First-principles data

DFT-HSE06 predicts that trigonal Pb3Nb2TiO9 in P-3m1 has a formation enthalpy of -2.09 eV atom⁻¹. r²SCAN+SOC gives tetragonal Au2CuIn in P4/mmm (remark: doubtful: it includes the strain energy of another functional's geometry) a formation enthalpy of -0.09 eV atom⁻¹. DFT-r2SCAN gives trigonal MgTiCl6 in P-3 a formation enthalpy of -1.91 eV atom⁻¹. PBEsol+D3 predicts that monoclinic Tl2Ga2S3Te in Pm (remark: doubtful: it includes the strain energy of another functional's geometry) has a formation enthalpy of -0.36 eV atom⁻¹. BEEF-vdW predicts that tetragonal Sc2LiGa2 in P4/mbm has a formation enthalpy of -0.44 eV atom⁻¹. DFT-PBEsol gives tetragonal V2PdLi in P4/mmm a formation enthalpy of 0.08 eV atom⁻¹. PET-MAD-S 1.6 (machine-learned potential) gives cubic Ag9NTe3 in Pm-3m a formation enthalpy of 0.25 eV atom⁻¹. DFT-r2SCAN predicts that Rb4KNaAs2 in P-6m2 has a formation enthalpy of -0.44 eV atom⁻¹.